Calculated properties

Sn2Pd2NbSc [R3m], (10-11)-oriented surface; r2SCAN meta-GGA (remark: may be polar); γ_surf: 1.6 J/m²
Au6NaCs8 [R-3], (0001)-oriented surface; r2SCAN meta-GGA; γ_surf: 0.1 J/m²
Al2SrAs2O7 [R-3c], (10-11)-oriented surface; r2SCAN meta-GGA (remark: may be polar); γ_surf: 1.1 J/m²
HgSb2 [I4_122], (101)-oriented surface; r2SCAN+rVV10; γ_surf: 0.4 J/m²